DFT results

crystal, space group, system, lab value, theory, remark, calculated band gap [eV]
KNaSrCaI6, "R3, No. 146", -2% axial strain in the [11-20] direction, -, AM05, -, 4.4
Pt3In, "I4/mmm, No. 139", -, "Pt3In (Cu3Au type, Pm-3m): band gap 0 eV (a metal, no gap)", r2SCAN, -, 0.0
Ag3GeS4, "Pmn2_1, No. 31", +2% axial strain in the [001] direction, -, LDA, -, 0.0
IrNi3Au6Al2, P3m1, -, -, HSE06, -, 0.0
V3CoNi3Si5, "R3m, No. 160", -, -, PBEsol+DMFT, -, 0.0
SrSiO3, "Pm-3m, No. 221", -, -, GAM, -, 2.3
rutile VO2, "P4_2/mnm, No. 136", +2.25% [110]/[001] shear strain, "unstrained VO2 (monoclinic, P21/c): optical gap 0.62 eV (semiconducting phase, just below the 340 K transition, optical measurements)", HSE06, "doubtful: the cells may be in different spin or electronic states, so their differences needn't come from the stated change", 0.6
C6H3F3, "C2/c, No. 15", 1.5 GPa, -, HSE12, -, 5.8
SnZnSSe, P3m1, "+3% biaxial strain in the (0001) plane, other dimensions held", -, LAK, -, 1.3
SrCl2, "P6_3/mmc, No. 194", -, SrCl2 (Fm-3m): band gap 7.5 eV, vdW-DF3-opt1, -, 3.6
CdZn7S6Se2, "P3m1, No. 156", -, -, HSE06, -, 2.5
Li2ZnGeO4, I-42m, -, -, HSE06, -, 4.9